Computed values

According to r2SCAN+rVV10, a neutral P atom on Si's site in Si(001)-(2×1)-Cl surface (lateral cell area of 2.36 nm²) has an average distance from the phosphorus atom in the uppermost atomic layer to the host atoms bonded to it of 2.30 Å, an avg. P-host bond length (P in atomic layer 2) of 2.33 Å, a mean length of the P atom's bonds to the host (in the third atomic layer (between the dimer rows)) of 2.37 Å, a mean length of the P atom's bonds to the host (in the third atomic layer (under a dimer row)) of 2.32 Å, a mean length of the P atom's bonds to the host (in the fourth atomic layer (between the dimer rows)) of 2.37 Å and a mean length of the P atom's bonds to the host (in the fourth atomic layer (under a dimer row)) of 2.33 Å.

According to r2SCAN+rVV10, a neutral P atom on Ge's site in clean adatom-covered Ge(111)-(2×2) surface (lateral cell area of 1.66 nm²) has a mean length of the P atom's bonds to the host (in an adatom's place) of 2.57 Å, a mean length of the P atom's bonds to the host (in the top atomic layer (a site that bears an adatom)) of 2.49 Å, a mean length of the P atom's bonds to the host (in the top atomic layer (a threefold site)) of 2.36 Å, an avg. P-host bond length (P in atomic layer 2) of 2.47 Å, an average P–host bond length for P in the third atomic layer of 2.37 Å and a d_avg of the P–host bonds with P in atomic layer 6 of 2.41 Å.